Crystal	Case	Method	Result
gaseous AlF3(py)	py: pyridine	PBE0-D3(BJ)	molecular dipole moment 8.65 D; HOMO level -9.05 eV; calculated frontier orbital energy gap 6.55 eV; ZPE 261.9 kJ mol⁻¹; standard entropy S° at 298 K 408 J/(mol K); strongest IR band position (harmonic) 868 1/cm
gaseous Te(iPr)2	-	PBE0-D3(BJ)	molecular dipole moment 1.64 D; HOMO level -5.60 eV; calculated frontier orbital energy gap 5.20 eV; ZPE 491.5 kJ mol⁻¹; standard entropy S° at 298 K 419 J/(mol K); strongest IR band position (harmonic) 3030 1/cm
gaseous Ge(SiH3)4	name: tetrakis(silyl)germane	ωB97M-V without VV10//ωB97X-D3(BJ)	electric dipole moment 0.00 D
gaseous BF3	name: boron trifluoride	ωB97M-V without VV10//ωB97X-D3(BJ)	electric dipole moment 0.00 D; orientationally averaged static electronic polarizability 2.41 Å3
gaseous Hf(NHSiH2NHSiH2CH3)(CH3)Cp2	-	ωB97X-D3(BJ)	electric dipole moment 1.65 D
isolated neutral Be–Sb atom pair	positive sign corresponds to δ+ on Sb, lowest electronic state obtained	scalar-relativistic r2SCAN	electric dipole moment at an internuclear distance of 1.5 Å -1.73 D; electric dipole moment at an internuclear distance of 1.6 Å -2.13 D; electric dipole moment at an internuclear distance of 1.8 Å -2.58 D; electric dipole moment at an internuclear distance of 2 Å -2.73 D; electric dipole moment at an internuclear distance of 2.2 Å 0.46 D
gaseous SiI(OMe)3	-	PBE0-D3(BJ)	molecular dipole moment 0.40 D; HOMO level -7.62 eV; calculated frontier orbital energy gap 7.38 eV; ZPE 342.0 kJ mol⁻¹; standard entropy S° at 298 K 461 J/(mol K); strongest IR band position (harmonic) 1156 1/cm
gaseous Al2Cl6, the dimer of AlCl3	from the crystal with space group C2/m, 2 formula units per primitive cell	rev-vdW-DF2	electric dipole moment 0.00 D; lowest harmonic frequency 15 1/cm